DFT results

antipolar orthorhombic (Pbca) ZrO2 with Ce on 6.25% of the cation sites, clamped to the polar phase's (111) plane at -3% biaxial strain, in its own lowest orientation, one quasi-random Zr30Ce2O64 cell
functional: LDA
remark: not checked against measurements
theoretical band-gap energy (counting any defect levels): 2.42 eV

wurtzite Al0.67Sc0.33N with substitutional Mg on 12.5% of cations, charge-compensated by N vacancies on 4.17% of the N sublattice, zero pressure, single Al26Sc16Mg6N46 SQS realization, uniform (no nucleation or domain walls) switching through the layered hexagonal structure
functional: HSE06 on r2SCAN+rVV10 geometries
theoretical band-gap energy (at the transition state): 1.42 eV

a 3-layer stack of H-MoTe2 in AbA BcB AbA stacking, sites lettered from the bottom, anions in capitals
functional: optB86b-vdW
remark: not checked against measurements
theoretical band-gap energy: 0.92 eV

wurtzite GaN with compensating vacancies on 4.17% of the cation sites and compensating vacancies on 4.17% of the N sites, stress-free, Ga46N46 cell, lowest unconstrained path found for polarization reversal in 48 formula units
functional: HSE06 on r2SCAN+rVV10 geometries
theoretical band-gap energy (at the transition state): 1.94 eV

P42/nmc tetragonal HfO2 containing 12.5% cerium on the metal sites, lattice-matched to the polar phase's (001) plane under 0% biaxial strain, own minimum-energy orientation, cation disorder from a single Hf28Ce4O64 SQS
functional: HSE06 on r2SCAN+rVV10 geometries
remark: not checked against measurements; the tetragonal cell is distorted, and is tetragonal only on average
theoretical band-gap energy (counting any defect levels): 3.90 eV

wurtzite AlN with Zn on 4.17% of the cation sites and Ta on 2.08% of the cation sites, stress-free, one quasi-random Al45Zn2TaN48 cell, uniform polarization reversal through the layered hexagonal structure
functional: HSE06 on r2SCAN+rVV10 geometries
theoretical band-gap energy (at the transition state): 3.30 eV

Ce-doped polar orthorhombic HfO2 (Pca2₁) with Ce on 6.25% of cation sites, (001) film, in-plane biaxial strain 0%, a single quasi-random Hf30Ce2O64 configuration
functional: LDA
remark: not checked against measurements
theoretical band-gap energy (counting any defect levels): 2.16 eV

antipolar Pbca phase of ZrO2 with Al substituted on 6.25% of the cation sites and 1.56% of the O sites vacant for charge compensation, lattice-matched to the polar phase's (111) plane under -2% biaxial strain, own minimum-energy orientation, cation disorder from a single Zr30Al2O63 SQS
functional: PBEsol
remark: not checked against measurements
theoretical band-gap energy (counting any defect levels): 3.71 eV